Simulation summary

clean Si0.5Ge0.5(001)-2×1, reaction BH3(g) → BH2* + H* (dissociative adsorption) at the two atoms of one dimer (bare Si and bare Si), 2.46 nm² cell | r2SCAN+rVV10 (remark: one random arrangement of the alloy) | R(B-Si) in the transition-state geometry, new bond: 1.97 angstrom | R(H-Si) in the transition-state geometry, new bond: 1.52 angstrom | R(B-H) in the transition-state geometry, bond broken: 1.96 angstrom | lower bound on the TS imaginary frequency: 264 1/cm